Calculated properties

compound & case & theory & remark & zero-point energy contribution to the sublimation enthalpy [kJ/mol] \\
\hline
solid Fe2(C2H4OSe2)(CO)6 (C2H4OSe2 has SMILES [Se-]COC[Se-]) & molecular crystal, space group P21, 2 formula units per primitive cell, an ordered model of a disordered crystal & rev-vdW-DF2 & this method missed its lab check on differences between like compounds & -3.4 \\
solid Cu(C5H2F7N2)2 (C5H2F7N2 has SMILES N=C(C(F)=C([NH-])C(F)(F)F)C(F)(F)F) & molecular crystal, space group P-1, 4 formula units per primitive cell & rev-vdW-DF2 & this method missed its lab check on differences between like compounds & -2.4 \\